- Al1 F5 Mn1 (space group Cmcm), Al-site Si, 1-in-6 replacement: PBEsol+DMFT largest persistent d-electron local moment in the paramagnet 4.934 μ_B, highest instantaneous on-site magnetic moment of the d electrons 4.941 μ_B
- Ni1 Pt9 Sc2 (space group P4/mmm), Pt-site Ag (site 1 of 4), 1-in-18 replacement: PBEsol+DMFT largest persistent d-electron local moment in the paramagnet 0.480 μ_B, highest instantaneous on-site magnetic moment of the d electrons 1.067 μ_B
- Mn1 N3 Zn2 (space group Cmc2₁), (100)-oriented surface, d_slab = 4.7 Å: PBEsol+DMFT (remark: not the ground state) largest persistent d-electron local moment in the paramagnet 1.783 μ_B, highest instantaneous on-site magnetic moment of the d electrons 2.371 μ_B
- Al1 Sn1 V6 (space group Pm3̄), Al-site Ga, 1-in-4 replacement: PBEsol+DMFT largest persistent d-electron local moment in the paramagnet 0.459 μ_B, highest instantaneous on-site magnetic moment of the d electrons 1.952 μ_B